{"formula": "Mg2SbAsSe6", "sg": "R3, #146", "xc": "SCAN+rVV10", "remark": "doubtful: it includes the strain energy of another functional's geometry", "energy of mixing from MgSbSe3 and MgAsSe3 in the R-3 structure [meV/atom]": 3.351}